Simulation summary

| crystal | space group | theory | remark | result |
|---|---|---|---|---|
| CrVO4-type InPO₄ | Cmcm, No. 63 | HSE06 hybrid DFT | - | HSE06 Fermi surface complexity factor for electrons 1; HSE06 electron effective mass along the lightest direction 0.39 mₑ; maximum eigenvalue of the electron effective mass tensor at the HSE06 level 0.41 mₑ; assured electron complexity factor (HSE06) 1; assured electron density-of-states effective mass (HSE06) 0.39 mₑ; smallest vertical energy difference, up to 5 eV, between the electron band and the next band near the conduction band edge in HSE06 3.57 eV |
| tetragonal LuAsO₄ | I4₁/amd, No. 141 | HSE06 hybrid DFT | - | HSE06 Fermi surface complexity factor for electrons 1; HSE06 electron effective mass along the lightest direction 0.39 mₑ; maximum eigenvalue of the electron effective mass tensor at the HSE06 level 0.46 mₑ; minimum vertical separation between the two lowest conduction bands near the CBM (HSE06) 2.19 eV; assured electron complexity factor (HSE06) 1; assured electron density-of-states effective mass (HSE06) 0.42 mₑ |
| orthorhombic Mg₄ZnO₅ | Cmcm, No. 63 | HSE06 hybrid DFT | - | HSE06 Fermi surface complexity factor for electrons 1; HSE06 electron effective mass along the lightest direction 0.34 mₑ; maximum eigenvalue of the electron effective mass tensor at the HSE06 level 0.37 mₑ; minimum vertical separation between the two lowest conduction bands near the CBM (HSE06) 1.61 eV; assured electron complexity factor (HSE06) 1; assured electron density-of-states effective mass (HSE06) 0.34 mₑ |
| monoclinic Ho₂OCl₃ | C2/m, No. 12 | HSE06 hybrid DFT | without spin-orbit coupling | HSE06 Fermi surface complexity factor for electrons 1.5; HSE06 electron effective mass along the lightest direction 1.34 mₑ; maximum eigenvalue of the electron effective mass tensor at the HSE06 level 30.86 mₑ; minimum vertical separation between the two lowest conduction bands near the CBM (HSE06) 0.57 eV; assured electron complexity factor (HSE06) 1.4; assured electron density-of-states effective mass (HSE06) 2.31 mₑ |
| orthorhombic InGaO₃ | Pnma, No. 62 | HSE06 hybrid DFT | - | HSE06 Fermi surface complexity factor for electrons 1; HSE06 electron effective mass along the lightest direction 0.25 mₑ; maximum eigenvalue of the electron effective mass tensor at the HSE06 level 0.27 mₑ; minimum vertical separation between the two lowest conduction bands near the CBM (HSE06) 1.69 eV; assured electron complexity factor (HSE06) 1; assured electron density-of-states effective mass (HSE06) 0.26 mₑ |
| cubic In₃GaO₆ | Ia-3, No. 206 | HSE06 hybrid DFT | - | HSE06 Fermi surface complexity factor for electrons 1; HSE06 electron effective mass along the lightest direction 0.23 mₑ; maximum eigenvalue of the electron effective mass tensor at the HSE06 level 0.23 mₑ; assured electron complexity factor (HSE06) 1; assured electron density-of-states effective mass (HSE06) 0.23 mₑ; smallest vertical energy difference, up to 5 eV, between the electron band and the next band near the conduction band edge in HSE06 3.99 eV |
| post-titanite CaGe₂O₅ | - | HSE06 hybrid DFT | - | HSE06 Fermi surface complexity factor for electrons 1; HSE06 electron effective mass along the lightest direction 0.32 mₑ; maximum eigenvalue of the electron effective mass tensor at the HSE06 level 0.36 mₑ; minimum vertical separation between the two lowest conduction bands near the CBM (HSE06) 2.17 eV; assured electron complexity factor (HSE06) 1; assured electron density-of-states effective mass (HSE06) 0.33 mₑ |
| Zn4B6O13 | I-43m | HSE06 hybrid DFT | - | HSE06 Fermi surface complexity factor for electrons 1; HSE06 electron effective mass along the lightest direction 0.67 mₑ; maximum eigenvalue of the electron effective mass tensor at the HSE06 level 0.67 mₑ; assured electron complexity factor (HSE06) 1; assured electron density-of-states effective mass (HSE06) 0.65 mₑ; smallest vertical energy difference, up to 5 eV, between the electron band and the next band near the conduction band edge in HSE06 3.83 eV |
| Sr4GeSi3O8(OH)8 | C2 | HSE06 hybrid DFT | - | HSE06 Fermi surface complexity factor for electrons 1; HSE06 electron effective mass along the lightest direction 0.47 mₑ; maximum eigenvalue of the electron effective mass tensor at the HSE06 level 0.51 mₑ; minimum vertical separation between the two lowest conduction bands near the CBM (HSE06) 1.69 eV; assured electron complexity factor (HSE06) 1; assured electron density-of-states effective mass (HSE06) 0.48 mₑ |
| cubic SnTe₃O₈ | Ia-3, No. 206 | HSE06 hybrid DFT | - | HSE06 Fermi surface complexity factor for electrons 0.9; HSE06 electron effective mass along the lightest direction 0.78 mₑ; maximum eigenvalue of the electron effective mass tensor at the HSE06 level 0.78 mₑ; minimum vertical separation between the two lowest conduction bands near the CBM (HSE06) 0.30 eV; assured electron complexity factor (HSE06) 0.9; assured electron density-of-states effective mass (HSE06) 0.75 mₑ |
| tetragonal GaPO₄ | I-4, No. 82 | HSE06 hybrid DFT | - | HSE06 Fermi surface complexity factor for electrons 1; HSE06 electron effective mass along the lightest direction 0.53 mₑ; maximum eigenvalue of the electron effective mass tensor at the HSE06 level 0.57 mₑ; assured electron complexity factor (HSE06) 1; assured electron density-of-states effective mass (HSE06) 0.55 mₑ; smallest vertical energy difference, up to 5 eV, between the electron band and the next band near the conduction band edge in HSE06 3.74 eV |
| tetragonal Ba₃Sn₂O₇ | I4/mmm, No. 139 | HSE06 hybrid DFT | - | HSE06 Fermi surface complexity factor for electrons 1; HSE06 electron effective mass along the lightest direction 0.32 mₑ; maximum eigenvalue of the electron effective mass tensor at the HSE06 level 0.59 mₑ; minimum vertical separation between the two lowest conduction bands near the CBM (HSE06) 1.83 eV; assured electron complexity factor (HSE06) 1; assured electron density-of-states effective mass (HSE06) 0.38 mₑ |
| BeGaAl2GeN5 | Cmc21 | HSE06 hybrid DFT | - | HSE06 Fermi surface complexity factor for electrons 1; HSE06 electron effective mass along the lightest direction 0.29 mₑ; maximum eigenvalue of the electron effective mass tensor at the HSE06 level 0.34 mₑ; minimum vertical separation between the two lowest conduction bands near the CBM (HSE06) 0.99 eV; assured electron complexity factor (HSE06) 1; assured electron density-of-states effective mass (HSE06) 0.31 mₑ |
| rhombohedral MgSnO₃ | R3c, No. 161 | HSE06 hybrid DFT | - | HSE06 Fermi surface complexity factor for electrons 1; HSE06 electron effective mass along the lightest direction 0.32 mₑ; maximum eigenvalue of the electron effective mass tensor at the HSE06 level 0.33 mₑ; assured electron complexity factor (HSE06) 1; assured electron density-of-states effective mass (HSE06) 0.32 mₑ; smallest vertical energy difference, up to 5 eV, between the electron band and the next band near the conduction band edge in HSE06 4.05 eV |
| orthorhombic YAsO₄ | Cmcm, No. 63 | HSE06 hybrid DFT | - | HSE06 Fermi surface complexity factor for electrons 1; HSE06 electron effective mass along the lightest direction 0.43 mₑ; maximum eigenvalue of the electron effective mass tensor at the HSE06 level 0.53 mₑ; minimum vertical separation between the two lowest conduction bands near the CBM (HSE06) 0.84 eV; assured electron complexity factor (HSE06) 1; assured electron density-of-states effective mass (HSE06) 0.47 mₑ |
| monoclinic Mg₄CdO₅ | C2/m, No. 12 | HSE06 hybrid DFT | - | HSE06 Fermi surface complexity factor for electrons 1; HSE06 electron effective mass along the lightest direction 0.34 mₑ; maximum eigenvalue of the electron effective mass tensor at the HSE06 level 0.36 mₑ; assured electron complexity factor (HSE06) 1; assured electron density-of-states effective mass (HSE06) 0.34 mₑ; smallest vertical energy difference, up to 5 eV, between the electron band and the next band near the conduction band edge in HSE06 4.12 eV |
| tetragonal BaTiO3 | P4mm | HSE06 hybrid DFT | - | HSE06 Fermi surface complexity factor for electrons 2.3; HSE06 electron effective mass along the lightest direction 0.46 mₑ; maximum eigenvalue of the electron effective mass tensor at the HSE06 level 9.45 mₑ; minimum vertical separation between the two lowest conduction bands near the CBM (HSE06) 0.45 eV; assured electron complexity factor (HSE06) 2.3; assured electron density-of-states effective mass (HSE06) 1.18 mₑ |
| TeO3 | R-3c | HSE06 hybrid DFT | - | HSE06 Fermi surface complexity factor for electrons 1; HSE06 electron effective mass along the lightest direction 0.43 mₑ; maximum eigenvalue of the electron effective mass tensor at the HSE06 level 0.57 mₑ; assured electron complexity factor (HSE06) 1; assured electron density-of-states effective mass (HSE06) 0.50 mₑ; smallest vertical energy difference, up to 5 eV, between the electron band and the next band near the conduction band edge in HSE06 4.76 eV |
| CdAs2O6 | P-31m | HSE06 hybrid DFT | - | HSE06 Fermi surface complexity factor for electrons 1; HSE06 electron effective mass along the lightest direction 0.28 mₑ; maximum eigenvalue of the electron effective mass tensor at the HSE06 level 0.34 mₑ; assured electron complexity factor (HSE06) 1; assured electron density-of-states effective mass (HSE06) 0.30 mₑ; smallest vertical energy difference, up to 5 eV, between the electron band and the next band near the conduction band edge in HSE06 3.11 eV |
| rhombohedral SrCa₂CdO₄ | R-3m, No. 166 | HSE06 hybrid DFT | - | HSE06 Fermi surface complexity factor for electrons 1; HSE06 electron effective mass along the lightest direction 0.46 mₑ; maximum eigenvalue of the electron effective mass tensor at the HSE06 level 0.70 mₑ; minimum vertical separation between the two lowest conduction bands near the CBM (HSE06) 2.27 eV; assured electron complexity factor (HSE06) 1; assured electron density-of-states effective mass (HSE06) 0.50 mₑ |
| orthorhombic InAlO₃ | Pnma, No. 62 | HSE06 hybrid DFT | - | HSE06 Fermi surface complexity factor for electrons 1; HSE06 electron effective mass along the lightest direction 0.31 mₑ; maximum eigenvalue of the electron effective mass tensor at the HSE06 level 0.39 mₑ; minimum vertical separation between the two lowest conduction bands near the CBM (HSE06) 0.81 eV; assured electron complexity factor (HSE06) 1; assured electron density-of-states effective mass (HSE06) 0.34 mₑ |
| thortveitite-type In₂Si₂O₇ | - | HSE06 hybrid DFT | - | HSE06 Fermi surface complexity factor for electrons 1; HSE06 electron effective mass along the lightest direction 0.37 mₑ; maximum eigenvalue of the electron effective mass tensor at the HSE06 level 0.43 mₑ; assured electron complexity factor (HSE06) 1; assured electron density-of-states effective mass (HSE06) 0.39 mₑ; smallest vertical energy difference, up to 5 eV, between the electron band and the next band near the conduction band edge in HSE06 3.53 eV |
| delafossite AgScO2 | R-3m | HSE06 hybrid DFT | - | HSE06 Fermi surface complexity factor for electrons 1.4; HSE06 electron effective mass along the lightest direction 0.30 mₑ; maximum eigenvalue of the electron effective mass tensor at the HSE06 level 1.30 mₑ; minimum vertical separation between the two lowest conduction bands near the CBM (HSE06) 2.4 eV; assured electron complexity factor (HSE06) 1.4; assured electron density-of-states effective mass (HSE06) 0.77 mₑ |
| chalcopyrite BeGeN₂ | - | HSE06 hybrid DFT | - | HSE06 Fermi surface complexity factor for electrons 2.2; HSE06 electron effective mass along the lightest direction 0.31 mₑ; maximum eigenvalue of the electron effective mass tensor at the HSE06 level 0.42 mₑ; minimum vertical separation between the two lowest conduction bands near the CBM (HSE06) 0.00 eV; assured electron complexity factor (HSE06) 1.4; assured electron density-of-states effective mass (HSE06) 0.47 mₑ |